Computed values

r²SCAN predicts that K$_{2}$Y(CO$_{3}$)(PO$_{4}$) (P2$_{1}$/m) has a C–O nearest-neighbor distance of 1.25 Å, a P–O nearest-neighbor distance of 1.54 Å, an Y–O nearest-neighbor distance of 2.25 Å and a K–O nearest-neighbor distance of 2.59 Å.